DFT results

| crystal | space group | case | method | bulk modulus [GPa] |
|---|---|---|---|---|
| Mg6TiSe8 | Fm-3m | - | SevenNet-l3i5 (machine-learned potential) | 53 |
| NiPdScCd | F-43m, cubic | - | r²SCAN | 125 |
| Li2NaCs2Br5 | P1, triclinic | atomic ordering with P1 symmetry | PET-OMat-S (machine-learned potential) | 12 |
| RhMgF6 | P-3, trigonal | - | SevenNet-0 (machine-learned potential) | 22 |